DFT results

Q: What does r²SCAN give for a (10-11)-oriented slab of magnesium tin phosphide MgSnP (about 8 Å thick (on the ordered crystal's own axes), with Si for the outermost Sn)?
A: The average DOS within approximately ±0.2 eV of the Fermi level is 0.455 states/eV per atom.

Q: What does GGA-PBEsol give for Ag substituting for Zn (site 5 of 5) in CdZn5S2Se4 in P1 (1 in 10)?
A: The ΔE_sub is 1.9 eV.

Q: What does GGA-PBEsol give for the (11-20) surface of In3Ga2P2Sb3 in R3m, #160 (6.5 Å film)?
A: The E_surf is 0.5 J m-2.

Task: estimate the r²SCAN result for the (10-10) surface of barium magnesium iron hydride BaMg2FeH8 in P-3m1, #164 (7.8 Å film).
Answer: ionization potential 4.0 eV

Q: What does GGA-PBEsol give for the (100) surface of Fe2Pd6Cu intermetallic in Fmmm, #69 (5.8 Å film)?
A: The average nearest-neighbour interatomic distance is 2.533 Å, the geometric slab thickness excluding atomic radii is 3.910 Å and the minimum distance between any two atoms is 2.515 Å.

Q: What does HSE give for Ta5VCo10 intermetallic in Immm, #71?
A: The calculated bandgap energy is 0.0 eV.

Task: estimate the LDA result for a Ga atom occupying a Cd lattice site (site 2 of 2) in cadmium zinc oxide CdZnO2 in P2, #3 (1 in 6).
Answer: ΔE_sub -1.5 eV

Q: What does GGA-PBEsol give for a (11-20) film of SrLaZn2Si2 (about 8 Å thick (on the ordered crystal's own axes))?
A: The average DOS within approximately ±0.2 eV of the Fermi level is 0.552 states/eV per atom.

Q: What does vdW-DF2 give for a free-standing 2D crystal of magnesium manganese chloride MgMn2Cl6 in C2/m, #12 (1 layer) (remark: not the ground state)?
A: The cleavage energy E_cl is 0.2 J m-2.

Q: What does GGA-PBEsol give for Hf2FeCo3Ni3 in P1?
A: The formation energy from the elements is -0.3 eV atom⁻¹.

Q: What does HSE give for the (110) surface of ScHfN2 in P4/mmm (6.7 Å film)?
A: The average DOS within approximately ±0.2 eV of the Fermi level is 0.174 states/eV per atom.

Task: estimate the GGA-PBEsol result for a Ga atom occupying a Si lattice site (site 2 of 3) in SiC in C2, #5 (1 in 15) (remark: doubtful: two programs disagree under PBEsol).
Answer: ΔE_sub -0.3 eV

Q: What does r2SCAN+rVV10 give for the (100) surface of NbWMo2 intermetallic in Immm, #71 (9.5 Å film)?
A: The average DOS within approximately ±0.2 eV of the Fermi level is 0.886 states/eV per atom.

Q: What does SevenNet-l3i5 (machine-learned potential) give for the (10-10) surface of La3Pt2CuIn3 intermetallic in P-62m, #189 (6.7 Å film)?
A: The E_surf is 0.8 J m-2.

Task: estimate the r2SCAN+D3(BJ) result for Cu2TeCl6 in R-3, #148.
Answer: conduction-band effective mass 0.87 m_e

Q: What does HSE give for the (100) surface of ZnAlNO in Pca21, #29 (13.7 Å film)?
A: The average nearest-neighbour interatomic distance is 1.836 Å, the geometric slab thickness excluding atomic radii is 12.06 Å and the minimum distance between any two atoms is 1.746 Å.

Q: What does r²SCAN give for the (11-20) surface of La4N2O in R-3m (9.1 Å film)?
A: The average DOS within approximately ±0.2 eV of the Fermi level is 0.546 states/eV per atom.

Task: estimate the HISS result for the (010) surface of In2HfSiO7 in Cm, #8 (4.4 Å film).
Answer: calculated bandgap energy 4.5 eV

Task: estimate the SOGGA result for a Hg atom occupying an In lattice site (site 1 of 2) in palladium indium arsenide Pd3InAs in P1, #1 (1 in 6) (remark: doubtful: it includes the strain energy of another functional's geometry).
Answer: ΔE_sub 0.9 eV

Task: estimate the HSE result for Ti3Fe5RuSiGe2 in Cm, #8.
Answer: Debye temperature derived from elastic moduli 657.7 K

Q: What does GGA-PBEsol give for a Gd atom occupying a Ba lattice site in cubic BaZrO3 (12.5% Gd) (remark: doubtful)?
A: The total spin moment per cell is 6.646 μ_B and the maximum atom-resolved spin moment is 6.667 μ_B.

Task: estimate the OFR2 result for Ge3Sn5 in Fmm2.
Answer: average DOS within approximately ±0.4 eV of the Fermi level 0.086 states/eV per atom

Q: What does vdW-DF2 give for a Zr atom occupying a Ti lattice site in titanium palladium telluride TiPdTe4 in P-3m1, #164 (1 in 4)?
A: The average DOS within approximately ±0.4 eV of the Fermi level is 0.638 states/eV per atom.

Q: What does r2SCAN+SOC give for the (001) surface of MgScPt intermetallic in Pnma, #62 (4.1 Å film)?
A: The workfunction is 2.9 eV.

Task: estimate the vdW-DF-cx result for the magnesium rhodium palladium boride MgRh2PdB in P4/mmm, #123.
Answer: average DOS within approximately ±0.4 eV of the Fermi level 0.781 states/eV per atom

Task: estimate the r²SCAN result for a Pb atom occupying a Sn lattice site in ZrRhSn intermetallic in P-62c, #190 (1 in 12).
Answer: average DOS within approximately ±0.4 eV of the Fermi level 0.360 states/eV per atom

Task: estimate the vdW-DF2 result for HfTeSe4 in P2/m, #10 (remark: doubtful: it includes the strain energy of another functional's geometry).
Answer: formation energy from the elements -0.6 eV atom⁻¹

Task: estimate the GGA-PBEsol result for a neutral vacant Cd site in Mg2CdTeO6 in R3, #146 (40-atom cell, from the pure elements).
Answer: energy of formation 5.4 eV

Q: What does TPSS give for neutral interstitial Ge in GeSi2 in Pmna, #53 (24-atom cell)?
A: The calculated electronic gap between occupied and empty levels is 0.000 eV.

Task: estimate the GGA-PBEsol result for neutral O at an interstitial site in calcium platinum silicide CaPt3Si in I4mm, #107 (25-atom cell, from the pure elements).
Answer: energy of formation -1.1 eV

Task: estimate the PBEsol+D3(BJ) result for the magnesium cadmium telluride MgCd3Te4 in P-43m, #215.
Answer: hole eff. mass (directional harmonic avg.) 0.225 m_e, G_VRH 12.00 GPa, polycrystalline Young's modulus (Hill) 32.99 GPa, C11 53.38 GPa, C12 39.18 GPa and C44 17.05 GPa

Q: What does GGA-PBEsol give for the (100) surface of erbium manganese silicide ErMn2Si2 in I4/mmm, #139 (3.8 Å film)?
A: The average nearest-neighbour interatomic distance is 2.457 Å, the geometric slab thickness excluding atomic radii is 2.378 Å and the minimum distance between any two atoms is 2.341 Å.